{"formula": "Ni5InSe", "sg": "P4/mmm", "xc": "r2SCAN", "energy width ΔE of the hyperbolic window [eV]": 0.00, "mean ε2 over 800–2500 nm (interband only, no Drude term)": 52}
{"formula": "Sr2Pd12Si7", "sg": "P-6", "xc": "r2SCAN", "energy width ΔE of the hyperbolic window [eV]": 0.00, "mean ε2 over 800–2500 nm (interband only, no Drude term)": 45}
{"formula": "SrPt2Al3", "sg": "C2/m", "xc": "r2SCAN", "energy width ΔE of the hyperbolic window [eV]": 0.00, "mean ε2 over 800–2500 nm (interband only, no Drude term)": 47}
{"formula": "BaPd3As2", "sg": "C2/m", "xc": "r2SCAN", "energy width ΔE of the hyperbolic window [eV]": 0.00, "mean ε2 over 800–2500 nm (interband only, no Drude term)": 36}
{"formula": "Ca2LaZn3", "sg": "Cmmm", "xc": "r2SCAN", "energy width ΔE of the hyperbolic window [eV]": 0.00, "mean ε2 over 800–2500 nm (interband only, no Drude term)": 35}
{"formula": "LaCu2In5", "sg": "Immm", "xc": "r2SCAN", "energy width ΔE of the hyperbolic window [eV]": 0.00, "mean ε2 over 800–2500 nm (interband only, no Drude term)": 51}
{"formula": "CrFe3", "sg": "Cmmm", "xc": "r2SCAN", "energy width ΔE of the hyperbolic window [eV]": 0.00, "mean ε2 over 800–2500 nm (interband only, no Drude term)": 46}
{"formula": "Mg4Ag15Sn", "sg": "P4/mmm", "xc": "r2SCAN", "energy width ΔE of the hyperbolic window [eV]": 0.00, "mean ε2 over 800–2500 nm (interband only, no Drude term)": 20}